a-Al₂O₃/a-In₃GaZn₂O₈ stack, Ga atom (bonded to 4 O at 1.81 to 1.90 Å; 0.4 Å into the amorphous In3GaZn2O8 from the interface) in a stack; PBEsol ΔSCF on HSE06 geometries (remark: atoms' shifts narrowly missed their lab check; one small model of the interface); core-level shift (CLS) of Ga 2p from its mean binding energy at interior sites of the amorphous In₃GaZn₂O₈ -0.02 eV; initial-state component of the gallium 2p chemical shift from the mean peak position inside the amorphous In₃GaZn₂O₈ -0.20 eV; core-hole screening contribution to the Ga 2p shift with respect to the average line in the interior of the amorphous In₃GaZn₂O₈ 0.18 eV
β-Ga₂O₃ (C2/m), Hᵢ-C_O pair, charge +3, on the O site with 3 Ga at 1.84 to 1.94 Å, atom: Ga with 3 O at 1.83 to 1.89 Å and 1 C at 2.00 Å, 2.0 Å from the defect; HSE06 ΔSCF on r2SCAN geometries (remark: such values missed their lab check, which had only other elements); Ga 2p XPS chemical shift vs. the equivalent site in the defect-free crystal 0.72 eV; Ga 2p core-level binding energy shift relative to the average over Ga sites in the perfect crystal 0.76 eV